Task: estimate the r2SCAN result for a W-on-Mo substitution (next to 3 Co, 6 Mo and 3 Ru) in MoRu5Co in P3m1 (16.7% W).
Answer: density of states N(E) averaged over approximately EF ± 0.4 eV 0.928 states/eV per atom, spin polarization near the Fermi level -4.94 % and largest local magnetic moment (spin contribution) 1.774 Bohr magnetons

Task: estimate the vdW-DF2 result for the (110) surface plane of Sr3PbTe4 in P4/mmm (16.4 Å film).
Answer: calculated smallest direct gap 1.393 eV

Task: estimate the r2SCAN result for YFeB in P4/nmm (remark: doubtful: it includes the strain energy of another functional's geometry).
Answer: formation energy -0.29 eV/atom

Task: estimate the rVV10 result for a Te-on-Br substitution in CuAs7PS7Br in P2_1/c (1 in 4).
Answer: substitutional energy 2.13 eV

Task: estimate the r2SCAN result for Hf2NbSiC4 in Pmc2_1.
Answer: a-axis length 3.396 Å, b 6.101 Å and unit-cell edge length c 10.72 Å

Q: What does SG4 give for Ti4MoC4 in I4/m (remark: doubtful: it includes the strain energy of another functional's geometry)?
A: The formation energy is -0.76 eV/atom.

Task: estimate the PBEsol result for the (10-11) surface of Li2CaAg2P2 in R-3m (7.3 Å film).
Answer: ionization potential 3.45 eV

Task: estimate the LDA result for an atomically thin sheet of AuPS2 in Pm (3 layers) (remark: doubtful).
Answer: conduction band minimum below the vacuum level 4.34 eV

Task: estimate the r2SCAN result for a P-on-S substitution (next to 4 Cd) in Cd3ZnS2Te2 in Pm (1 in 8).
Answer: a-axis length 6.138 Å, b 4.293 Å, unit-cell edge length c 8.601 Å, average distance from the dopant site to its 4 nearest neighbors 2.494 Å and change in average atomic volume -0.045 %

Task: estimate the HSE06 result for the (11-20) surface plane of InAlAsSb in P3m1 (8.6 Å film).
Answer: surface energy per unit area 0.42 J/m²

Q: What does PBEsol give for the (110) surface plane of Hf5Zn in P4/mmm (4.4 Å film)?
A: The calculated VBM–CBM gap is 0.00 eV.

Task: estimate the r2SCAN result for a neutral missing Fe atom (site 2 of 3) in Sc2HfFe9 in R-3m (36-atom cell, from the pure elements) (remark: doubtful: it includes the strain energy of another functional's geometry).
Answer: formation energy E_f 1.53 eV